Crystal & Symmetry & System & Method & Remark & Result \\
\hline
Sc$_{24}$FeSe$_{23}$S$_{24}$ & #1 & - & r2SCAN meta-GGA & - & volume 21.2 Å³/atom \\
NbZr$_2$B$_6$ & #191 & temperature: 1200, phases: crystal & r2SCAN meta-GGA & - & volume of the crystal at 1200 K, by ab initio dynamics 10.21 Å³ per atom \\
MoTiN$_2$ & #194 & point defect $\mathrm{V_{N}}^{0}$ & r2SCAN meta-GGA & - & change of the net moment by a vacancy 0.00 μB \\
hexagonal Y2O2S & P-3m1 & - & r2SCAN meta-GGA & - & volume 16.4 Å³/atom \\
In$_3$Rh$_2$Sc$_3$(10$\bar{1}$0) & #189 & - & r2SCAN meta-GGA & - & work function 4.00 eV \\
AlZr$_4$C$_2$ & #63 & - & r2SCAN meta-GGA & - & bulk modulus 152 GPa \\
Mg15CdGa8P8N32 & P1 & - & r2SCANh & - & calculated band gap with spin-orbit coupling 3.79 eV; density 4.09 g/cm³; energy above competing phases 40 meV/atom \\
SiAs$_4$Se$_8$ & #216 & - & r2SCAN+rVV10 & - & formation energy -0.17 eV/atom \\
InBa$_4$O(130) & #63 & - & r2SCAN+rVV10 & perhaps lowered by a distortion & surface energy 0.49 J/m2 \\
Mo$_2$VO$_6$ & #136 & - & r2SCAN+U & - & largest atomic moment 1.14 μB; magnetisation 0.59 T; size of the spin polarisation at Fermi level 100 %; lead of parallel spins over the best other order 17 meV per magnetic atom \\
OsTi$_3$Zr$_{12}$Pb$_{16}$O$_{48}$(101) & #1 & - & r2SCAN meta-GGA & - & surface energy 0.92 J/m2 \\
CeCa$_2$O$_4$ & #55 & - & G₀W₀@r2SCAN, before the exciton & - & calculated band gap by G0W0, before the exciton 5.21 eV \\
CoCu$_2$Sr$_2$O$_2$Se$_2$ & #139 & - & r2SCAN+rVV10 & - & mean electron effective mass 1.44 m_e \\
CsAsSe$_3$ & #4 & - & r2SCAN+rVV10 & - & net magnetic moment 0.00 μB/atom \\
In$_2$La$_5$ & #72 & - & r2SCAN meta-GGA & - & density 6.50 g/cm³; energy above competing phases 36 meV/atom; cohesive energy 3.89 eV/atom; states at Fermi level 0.95 per eV per atom \\
AlAgMg(111) & #38 & - & r2SCAN meta-GGA & - & surface energy 0.97 J/m2 \\
Al$_2$SeO$_6$ & #58 & - & r2SCAN meta-GGA & - & bulk modulus 178 GPa \\
HfAs2 & P4/nmm & - & r2SCAN meta-GGA & - & volume 18.9 Å³/atom \\
Zn$_2$CdTe$_3$ & #9 & - & a fit to the RPA's screening (on r2SCAN's bands) & - & inverse range of the screening 1.15 Å⁻¹ \\
SnRuCe & #12 & - & r2SCAN+rVV10 & - & density 8.85 g/cm³; energy above competing phases -142 meV/atom; cohesive energy 5.53 eV/atom; states at Fermi level 0.60 per eV per atom \\
Ga$_9$Co$_4$Ti$_{11}$ & #65 & - & r2SCAN meta-GGA & - & volume 14.7 Å³/atom \\
NiAs-type BiPt & - & point defect $\mathrm{H_{i}}$ & r2SCAN+rVV10 & - & binding energy of one added H atom -0.76 eV; volume that one added H atom takes up 7.8 Å³; change of the cell's net moment with one H atom added 0.00 μB \\
Ni$_4$Mg$_2$C & #139 & - & r2SCAN meta-GGA & - & formation energy 0.07 eV/atom \\
SnCu$_2$Lu$_2$(101) & #127 & - & r2SCAN meta-GGA & - & surface energy 1.42 J/m2 \\